First-principles data

At the HSE06 ΔSCF on r2SCAN+rVV10 geometries level, a surface Ge atom (bonded to 3 Ge, and to Cl of the adsorbate; 1.7 Å below the adsorbate-free surface's top heavy atom) beside reacted ZrCl4 (split into Cl3HOZr (with OH from the slab, on O) and Cl (on Ge)) on Ge(100)-(2×1) with one OH and one H coadsorbed on each dimer in a non-alternating arrangement along the row (coverage 0.78 per nm²) (remark: its lab check passed, but had no case like this; a 3p hole stands in for the 3d one; other products may be lower) shows a Ge 3d5/2 BE (vs. E_vac of the adsorbate-free surface, one-point calibration to experiment) of 34.60 eV and a XPS chemical shift of Ge 3d5/2 from the substrate component of 0.65 eV.